Simulation summary

1. reaction ScCp2Cl(g) + 4 Al(CH3)3(g) + H2(g) → Al3Sc(s) + AlCl(g) + 2 CpH(g) + 12 CH3(g): r²SCAN+rVV10//rev-vdW-DF2 (remark: this method missed its lab check, putting depositions too far uphill) reaction energy (electronic) 22.91 eV, reaction Gibbs energy at 200 °C with all gaseous species at partial pressures of 1 bar 16.16 eV, reaction Gibbs energy at 300 °C with all gaseous species at partial pressures of 1 bar 14.95 eV, reaction Gibbs energy at 400 °C with all gaseous species at partial pressures of 1 bar 13.76 eV
2. gaseous BiI⁺, doublet, cation of: bismuth monoiodide: ωB97X-D3(BJ) Bi partial atomic charge (Hirshfeld) 0.80 e, I partial atomic charge (Hirshfeld) 0.20 e, net Hirshfeld spin population at the Bi site 0.88, net Hirshfeld spin population at the I site 0.12
3. Al-for-Hf substitution in a metal-insulator-metal structure (W(001) electrodes, orthorhombic Hf0.5Zr0.5O2), depth 3.1 Å in the orthorhombic Hf0.5Zr0.5O2 film, measured from the electrode's outer plane at interface 1, site with 6 O nearest neighbors, 7.5×10¹³ cm⁻²: DFT-PBEsol (remark: one site in one model; not checked against measurements) E_form at the electrode's EF, chemical potentials from fcc Al and hcp Hf 2.11 eV
4. gaseous TaHCl, name: chlorohydridotantalum: binary-encounter-Bethe (BEB) theory on Hartree-Fock orbitals with an ωB97M-V threshold (remark: not checked against measurements; Hartree-Fock's electronic state may differ from DFT's; a ground state's spin is unsure) maximum of the total ionization cross section σ_ion(E) for electron collisions 9.16 Å², electron energy at the ionization cross section maximum 62 eV
5. dissociation of adsorbed SiBrI2 into SiBrI* and I* on Si-terminated C54 TiSi2(111): r²SCAN+rVV10//rev-vdW-DF2 (remark: the same calculation in rev-vdW-DF2 missed its lab check) intrinsic activation energy of the surface step, from the adsorbed reactant 0.07 eV
6. an isolated pair of neutral S and In atoms, lowest electronic state found, relative to the separate atoms: scalar-relativistic CCSD(T) (remark: not checked against measurements; the basis may hold a barely bound electron too tightly) interatomic potential at 0.45 Å 1940.2 eV
7. system of two uncharged Ni atoms in free space, screened-to-unscreened ratio of the internuclear potential, for the lowest state found: scalar-relativistic r²SCAN (remark: not checked against measurements) Coulomb screening function at an internuclear distance of 0.6 Å 0.0332, Coulomb screening function at an internuclear distance of 0.7 Å 0.0220, Coulomb screening function at an internuclear distance of 0.8 Å 0.0150, Coulomb screening function at an internuclear distance of 0.9 Å 0.0101, Coulomb screening function at an internuclear distance of 1 Å 0.00661, Coulomb screening function at an internuclear distance of 1.1 Å 0.00427
8. Si, Pd on a lattice site, charge +1, spin 1/2, about C3v symmetry, nucleus: Si with 4 Si at 2.35 to 2.36 Å, 5.85 Å from the atom with the most spin, mean of 3 alike: DFT-HSE06 (remark: the isotropic part lacks core polarization) isotropic ²⁹Si hyperfine parameter A_iso -6.73 MHz, axial spin-dipolar term b of the ²⁹Si A-tensor (A∥ = a_iso + 2b) -1.65 MHz
9. scission of surface-bound Co(CO)4 into surface-bound Co(CO)3 and CO on the Al/Co termination of CoAl(110): r²SCAN+rVV10//rev-vdW-DF2 (remark: the same calculation in rev-vdW-DF2 missed its lab check; it probably has a faster way to split; no saddle, as the path falls straight to the products; the slab's lower magnetic state isn't used) top of the proposed energy profile, referenced to the adsorbed reactant 0.08 eV, apparent activation energy along the proposed path, relative to the reactant in the gas phase -3.99 eV
10. reaction SF4Br(g) + e⁻ → SF3Br⁻(g) + F(g): PBE0-D3(BJ)//ωB97X-D3(BJ) (remark: not checked against measurements; a species has a lower, rearranged form; the neutral has a lower form) thermodynamic threshold energy at 0 K -0.96 eV
11. a-InGaZnO4 cooled at a rate of 3 × 10¹² K/s, Zn atom (bonded to 5 O; 2.61 Å from the defect) at interstitial H (charge -1; as a hydroxyl; nearest metals Zn at 2.5 Å, Zn at 2.6 Å, Ga at 2.7 Å, Zn at 2.8 Å and Ga at 3.2 Å): HSE06 on r²SCAN geometries (remark: such values missed their lab check; a learned potential made the glass; metals trap two of the electrons, and in HSE06 such forms are almost never as stable as charge +1; includes a lasting rearrangement of the glass; the sign means little, as η is near 1) C_Q (e²qQ/h) of ⁶⁷Zn -19.8 MHz
12. O⁺ fragment ion production via e⁻ + TeOBr → TeBr + O⁺ + 2e⁻ in the gas phase: B2GP-PLYP-D3(BJ)//ωB97X-D3(BJ) (remark: not checked against measurements) thermodynamic threshold energy at 0 K 17.11 eV
13. monoclinic (P21/c) HfO2 with Gd on 12.5% of the cation sites, Ce on 6.25% of the cation sites and compensating vacancies on 3.12% of the O sites, stress-free, one quasi-random Hf26Gd4Ce2O62 cell: DFT-r2SCAN mean static k value at fixed strain 18.9, lowest eigenvalue of the clamped static dielectric tensor 16.8, intermediate principal static dielectric constant at constant strain 18.8, highest principal static k value at fixed strain 20.9
14. a-InGaZnO (In:Ga:Zn = 4:2:3), O atom (bonded to 4 In; to 3 In without the defect; 3.90 Å from the defect) at an O vacancy holding one H (charge -1; as H on metal; the missing O was bonded to 2 In and 2 Ga; nearest metals In at 1.5 Å, Zn at 1.7 Å, In at 2.3 Å, Ga at 2.8 Å and Ga at 3.7 Å): DFT-r2SCAN (remark: such values missed their lab check; a learned potential made the glass; metals trap two of the electrons, and in HSE06 such forms are almost never as stable as charge +1; the sign means little, as η is near 1) ¹⁷O quadrupolar coupling constant C_Q -2.61 MHz, quadrupolar asymmetry parameter ηQ 0.98
15. zinc-blende InP (space group F-43m), interstitial W: DD-RSH-CAM (remark: a lower state may be missing; a further charge may be stable; this method missed its lab check) minimum stable charge q_min 0.00 e
16. SiO2(101) (α-cristobalite, single SiOH: 4.9 nm⁻²), O atom (in CH3Cl3MoO; bonded to C and Mo) of the adsorbed product of the step O-MoCl4* + MeOH → O-MoCl3(OMe)* + HCl (earlier: MoCl5 binds at O-H and loses Cl as HCl), adsorbed at a surface density of 0.61 × 10¹⁴ per cm²: HSE06 ΔSCF on r²SCAN+rVV10 geometries (remark: its lab check passed, but had no case like this; the product may have lower forms) BE(O 1s) relative to E_vac of the surface prior to adsorption (single-line experimental calibration) 538.15 eV, O 1s BE shift from the substrate signal 0.19 eV
17. SiC (space group F-43m), slip by 1/6[11-2] on (111), in the glide set, under 2% compressive biaxial strain in the plane: LDA on r²SCAN geometries (remark: not checked against measurements) γ_usf with in-plane atomic positions held fixed and relaxation along the plane normal 3291 mJ/m², generalized stacking fault energy (GSFE) at the end of the slip path, relaxed only normal to the fault plane -21.6 mJ/m²
18. amorphous WO3, OH coverage 4.1 nm⁻² (native WOx model), reaction Hf(NMe2)4 → Hf(NMe2)3* + NMe2* (Hf(NMe2)4 = tetrakis(dimethylamido)hafnium), supercell area of 1.46 nm²: rev-vdW-DF2//r²SCAN+rVV10 (remark: not checked against measurements; one patch of a glass that a learned potential made) energy change of reaction from isolated reactants to adsorbed products -1.84 eV
19. NiAl (space group Pm-3m), (110) surface, unreconstructed: RPBE on rescaled PBEsol geometries (remark: not checked against measurements) surface energy γ 1.4 J m-2
20. BPSG with an atomic ratio B:P:Si = 3:2:14 (modeled as Si28B6P4O75), reaction Si-O + NH3 → Si-NH2 + H-O of one molecule with one Si-O bond, at one 1.63 Å bond in a linkage with Si–O–P angle 151°, chosen for a low saddle-point energy, nearest neighbours 4 O for the attacked Si and 1 P plus 1 Si for the leaving O: PBE0-D3(BJ) on r²SCAN+rVV10 geometries (remark: the glass is a bond-switching model) calculated HOMO–LUMO gap at Γ of the initial molecule-free cell 7.81 eV, calculated supercell band gap at Γ with the unreacted molecule nearby 7.66 eV, calculated transition-state band gap at Γ 6.60 eV, calculated Γ–Γ gap of the periodic cell in the product configuration 7.43 eV
21. wurtzite Al0.67Sc0.33N with Si on 12.5% of the cation sites and compensating vacancies on 4.17% of the cation sites, stress-free, one quasi-random Al24Sc16Si6N48 cell: DFT (LDA) piezoelectrically stiffened longitudinal sound velocity along the c axis 8.57 km/s
22. gas-phase dissociative ionization e⁻ + AlCl(SMe) → Al(SMe) + Cl⁺ + 2 e⁻: r²SCAN-D4//ωB97X-D3(BJ) (remark: not checked against measurements) thermodynamic threshold energy at 0 K 16.69 eV
23. amorphous In-Zn-O with In:Zn = 2:1, O atom (bonded to 2 In and 2 Zn at 1.96 to 2.24 Å), quenched structure 2, no defects: LAK on r²SCAN geometries (remark: such values missed their lab check; a learned potential made the glass) ¹⁷O quadrupolar coupling constant C_Q -3.06 MHz
24. β-Si3N4, Zn substituting for Si, most stable configuration of each charge state: DFT-HSE06 (remark: not checked against measurements) P_min (q = -2, EF at VBM), lowest principal value of the elastic dipole tensor Pij (P > 0 for expansion) 11.1 eV, median eigenvalue of Pij for q = -2 and EF = Ev (positive = lattice expansion) 16.7 eV, largest principal elastic dipole component, q = -2, Fermi level referenced to and set at the VBM (positive sign for lattice dilation) 17.6 eV
25. the gas-phase dissociative ionization e⁻ + ZnEt(NiPr2) → ZnEt + NiPr2⁺ (rearranged) + 2 e⁻: ωB97M-V//ωB97X-D3(BJ) (remark: not checked against measurements) thermodynamic threshold energy at 0 K 8.16 eV
26. Ta6Zn7 (space group R-3m), structure optimized with r2SCAN: DFT-PBEsol product of bulk resistivity and electron mean free path for current along a, with constant mean free path 33.2 ×10⁻¹⁶ Ω m², ρ₀λ product along c (constant mean free path approximation) 22.1 ×10⁻¹⁶ Ω m², ρ×λ figure of merit (constant mean free path, from the isotropic average of the conductivity tensor) 28.5 ×10⁻¹⁶ Ω m²
27. the reaction MoCp2* + O* → Mo(cyclo[CCHCHCHCH])(Cp)* + OH* on Mo(110): r²SCAN+rVV10//rev-vdW-DF2 (remark: the same calculation in rev-vdW-DF2 missed its lab check) transition-state energy relative to the separately adsorbed reactants 1.54 eV
28. wurtzite AlN doped with 8.33% Y on the cation sites, (0001) thin film under -1% biaxial strain, one quasirandom Al44Y4N48 supercell: DFT-PBEsol (remark: not checked against measurements) piezoelectrically stiffened longitudinal sound velocity along the c axis 9.95 km/s
29. CoSi2 (1 1 3), structure: fluorite (C1), reconstruction: none, vicinal to: (111), terrace termination: full Si-Co-Si layer, edge termination: third lowest in PBEsol energy at mid-range μ, least coordinated atom: Co (CN 4), Si deficiency relative to bulk and terraces: 1 per period: LDA on rescaled PBEsol geometries (remark: not checked against measurements) work function φ 4.4 eV
30. IrF6 on the (111) surface of iridium precovered with 5.8 NH species per nm², A = 1.03 nm²: optB88-vdW//rev-vdW-DF2 (remark: the same calculation in rev-vdW-DF2 missed its lab check on clean surfaces; the layer rearranges into a higher form than its reference, and a lower one may exist) adsorption energy E_ads (negative = bound) -3.53 eV, adsorption energy difference from the bare surface (positive if weaker) -1.00 eV
31. fluorinated β-Ga2O3(010), with 11.6 F per nm², ligand transfer F* + BCl3 → Cl* + BFCl2, which hands Cl to a top Ga atom (originally bonded to 3 F and 2 O; already with 1 Cl in place of as many F), 1.37 nm² cell: RPBE//r²SCAN+rVV10 (remark: not checked against measurements; the surface is metastable, as it has a lower form) adsorption energy before reaction (negative if bound) 0.05 eV
32. elementary step Al(CH3CH(CH2)CH3)2I* → Al(CH3CH(CH2)CH3)2* + I* on the Al termination of θ-CuAl2(001): harmonic transition-state theory on r²SCAN+rVV10//rev-vdW-DF2 (remark: the same calculation in rev-vdW-DF2 missed its lab check on barriers) decadic logarithm of the forward rate coefficient in s⁻¹ at 200 °C 9.9, decadic logarithm of the forward rate coefficient in s⁻¹ at 300 °C 10.4, decadic logarithm of the forward rate coefficient in s⁻¹ at 400 °C 10.8, log10(k_rev/s⁻¹) at 300 °C, per site at unit coverages 11.1, reactive sticking coefficient at 300 °C (log10) 0.0